{"formula": "Au2Ag7In2Sn", "sg": "Amm2", "xc": "DFT (PBEsol)", "mean In–neighbor distance (12 nearest neighbors) [Å]": 2.991}